Computed values

TiNF in F-43m, in the unit cell of HfNF | PBE+U | lowest Γ-point phonon frequency excluding acoustic modes (imaginary reported as negative): 166.1 cm^-1
10H-ZnS, +3% biaxial (10-10) strain at constant perpendicular cell length | PBE | hole eff. mass (directional harmonic avg.): 0.391 m₀ | strain energy per atom: 16.62 meV/atom | mean in-plane stress (negative in compression): 4.313 GPa; vs experimental value: unstrained ZnS (phase not stated): hole mass 0.57 m_e (average weighted mass)